First-principles data

Formula, Symmetry, System, Method, Remark, Result, measured
ZrTi2, P-6m2, "(11-20) surface, 11.7 Å film", r2SCAN+rVV10, -, average DOS within approximately ±0.2 eV of the Fermi level 1.404 states/eV per atom, -
BiSrS2F, P4/nmm, "two-dimensional structure, 1-layer-thick film", rev-vdW-DF2, -, conduction band minimum below the vacuum level 4.51 eV, -
Al3GaIn2P6, P31m, -, GFN1-xTB (tight binding), -, "Voigt–Reuss–Hill shear modulus 31.48 GPa; VRH Young's modulus 82.14 GPa; ω_max(Γ) of the simulation cell 366.0 1/cm; energy of mixing ΔE_mix (reference states: InAlP2 and GaAlP2, both in space group P3m1) -38.71 meV/atom; polycrystalline Poisson's ratio ν (Hill average) 0.305; empirical-model Hv 4.753 GPa", -
Ge3Si2C, Cm, "neutral Ge vacancy (site 2 of 6), 36-atom cell", GFN1-xTB (tight binding), -, average DOS within approximately ±0.4 eV of the Fermi level 0.181 states/eV per atom, -
Ta3Hf2C5, C2/m, "neutral hafnium monovacancy (VHf), 30-atom cell, chemical potentials of the pure elements", DFT (PBE), -, energy of formation 7.38 eV, -
SnGeSeTe, R3m, -, PET-MAD-S 1.6 (machine-learned potential), doubtful: it relaxed to a cell whose proportions differ from the given one's by over 8%, Voigt–Reuss–Hill shear modulus 17.43 GPa; VRH Young's modulus 42.84 GPa; C11 67.42 GPa; C12 16.14 GPa; C13 20.49 GPa; C33 22.75 GPa, -
4H-SiC, -, "neutral carbon-on-silicon antisite defect (CSi) (site 2 of 2), 32-atom supercell at -0.75% equibiaxial strain parallel to (0001), C-rich growth conditions", DFT (PBEsol), doubtful: it includes the strain energy of another functional's geometry, energy of formation 3.37 eV, -
GeSiO4, C2, -, DFT (PBEsol), -, calculated band gap Eg 4.09 eV, -
(11-20) GeSi2 surface, P3m1, 5.9-Å-thick slab passivated with hydrogen, DFT (PBEsol), -, conduction band minimum below the vacuum level 3.32 eV, -
Ir2P, Fm-3m, -, RPBE, -, average DOS within approximately ±0.4 eV of the Fermi level 0.335 states/eV per atom, -
AlGa3Zn2O8, R-3m, "neutral aluminum-on-gallium antisite defect (AlGa), 28-atom supercell", DFT (PBEsol), -, average nearest-neighbor outward relaxation at the defect site -0.057 Å; displacement d_max of the most displaced host atom 0.063 Å, -
(11-20) Cd2STe surface, R3m, d_slab = 6.7 Å, DFT (PBEsol), doubtful: it includes the strain energy of another functional's geometry, E_surf 0.30 J/m2, -
(0001) hexagonal GaMn3 surface, -, d_slab = 6.3 Å, MACE-MPA-0 (machine-learned potential), not the ground state, E_surf 1.81 J/m2, -
ZrHfN2, P-6m2, "neutral nitrogen monovacancy (VN), 36-atom cell, chemical potentials of the pure elements", DFT (PBEsol), -, energy of formation 3.65 eV, -
CuSeS, Pca21, "(100) surface, 12.0 Å film", DFT (PBE), -, E_surf 0.16 J/m2, -
ZnIn2Se4, I-4, -, B3LYP, -, calculated largest Eg near the Fermi energy 2.392 eV; calculated E_LUMO − E_HOMO 2.392 eV, "band gap = 1.82 eV (defect chalcopyrite, 298 K)"
Ba2GeSi, Amm2, "neutral germanium-on-silicon antisite defect (GeSi), 28-atom supercell", DFT (PBEsol), -, average nearest-neighbor outward relaxation at the defect site 0.035 Å; displacement d_max of the most displaced host atom 0.036 Å, -
Hf3Zr2N5, R-3m, "neutral N vacancy (next to 6 Zr), 30-atom cell, from the pure elements", SevenNet-0 (machine-learned potential), -, energy of formation 2.97 eV, -
Ge2BiSbSe5, Cm, -, WC, doubtful: the gap is so narrow that the bands may be crossed or inverted, calculated band gap Eg 0.02 eV, -
GeSb2S2Te2, R3m, -, r2SCAN meta-GGA, -, calculated band gap Eg 0.66 eV, -
(110) zinc-blende SnGe surface, -, 6.6-Å-thick slab passivated with hydrogen, DFT (PBE), -, conduction band minimum below the vacuum level 3.82 eV, -
Sn2Ag3Li3, Pmm2, "neutral tin self-interstitial (Sn_i), -1% biaxial strain in the (001) plane of the ordered structure, 32-atom supercell, referenced to the pure elements", DFT (PBEsol), -, energy of formation 1.65 eV, -
Ga3InAs2Sb2, Fmm2, -, DFT (PBE), -, bulk modulus B0 49 GPa, -
(100) Mg3SSeTe surface, Imm2, d_slab = 4.3 Å, r2SCAN meta-GGA, "doubtful: the cells may differ in a second way, such as a distortion that only some of them made, so their differences needn't come from the stated change", conduction band minimum below the vacuum level 2.72 eV, -
(111) Au surface, -, d_slab = 16.5 Å, r2SCAN+D3(BJ), doubtful: it includes the strain energy of another functional's geometry, E_surf 1.24 J/m2, "Au (Fm-3m): mean surface energy = 1.41 J/m² (at melting point, in vacuum, zero creep)"
LiCsH2O2, Pm, -, SevenNet-0+D3(BJ) (machine-learned potential), -, volume per atom 15.5 Å³ per atom, -
Mo2W2SSe7, P3m1, "neutral selenium-on-tungsten antisite defect (SeW) (next to 6 Se), 36-atom supercell", GFN1-xTB (tight binding), doubtful: it relaxed to a cell whose proportions differ from the given one's by over 8%, calculated E_LUMO − E_HOMO 0.000 eV, -
Zn2BeSSe2, P3m1, -, r2SCAN meta-GGA, -, a-axis length 3.825 Å; length of lattice vector c 9.441 Å; calculated density 4.577 g cm⁻³; nearest-neighbor distance averaged over all atoms 2.308 Å; minimum interatomic distance 2.218 Å, -
Nb2LiNaO6, R3, "substitutional magnesium on the lithium site (MgLi), 1 out of 4", PET-OMat-S (machine-learned potential), -, ΔE_sub -0.85 eV, -
AuRb, Pm-3m, "substitutional mercury on the gold site (HgAu), 1 out of 16", DFT (PBE), doubtful, ΔE_sub -0.11 eV, -
GeSi5, Imm2, -, DFT (PBEsol), -, volume per atom 20.5 Å³ per atom, -
AlCuTi2, P4/mmm, "neutral copper monovacancy (VCu), 32-atom supercell", DFT (PBEsol), -, average nearest-neighbor outward relaxation at the defect site 0.006 Å; displacement d_max of the most displaced host atom 0.083 Å, -